Calculated properties

ZnGeTe2 (space group R3m) was studied in rev-vdW-DF2, where its elastic stiffness constant C13 equals 22.78 GPa, its elastic stiffness constant C33 equals 66.67 GPa, its elastic stiffness constant C44 equals 16.35 GPa and its polycrystalline Poisson's ratio ν (Hill average) equals 0.292.